DFT results

CsRbSnF6 (P3m1), biaxially strained by -1% in the (10-10) plane by LDA (remark: doubtful) -> directionally averaged hole effective mass (harmonic mean) 1.808 mₑ